reaction MoH2(Cp)* → MoH(Cp)* + H* on Mo(110); harmonic transition-state theory on rev-vdW-DF2 (remark: this method missed its lab check on barriers; an adsorbate's ring lies on the surface, and has nearly left its metal); log10 of the backward rate constant in s⁻¹ (300 °C, per site at unit coverages) 8.5
reaction Ir(EtCp)(chd)* + O* → Ir(cyclo[C(CHCH3)CHCHCHCH])(chd)* + OH* on Ir(111), chd: 1,3-cyclohexadiene; harmonic transition-state theory on optB88-vdW//rev-vdW-DF2 (remark: the same calculation in rev-vdW-DF2 missed its lab check on barriers; an adsorbate's ring lies on the surface, and has nearly left its metal); log10 of the backward rate constant in s⁻¹ (300 °C, per site at unit coverages) -17.5
reaction Al(CH3CH(CH2)CH3)2* → Al(CH3CH(CH2)CH3)* + CH3CH(CH2)CH3* on Al-terminated D023-ZrAl3(110); harmonic transition-state theory on r2SCAN+rVV10//rev-vdW-DF2 (remark: the same calculation in rev-vdW-DF2 missed its lab check on barriers; no saddle, as the path falls straight to the products); log10 of the backward rate constant in s⁻¹ (300 °C, per site at unit coverages) 12.1
CH3CH(CH2)CH3 detachment step on Al–Ru-terminated RuAl(110) (Al(CH3CH(CH2)CH3)2(acac)* → Al(CH3CH(CH2)CH3)(acac)* + CH3CH(CH2)CH3*), acac: acetylacetonate; harmonic transition-state theory on RPBE//rev-vdW-DF2; log10 of the backward rate constant in s⁻¹ (300 °C, per site at unit coverages) 2.0; log10 of the reaction probability per collision from the gas (300 °C) -19.6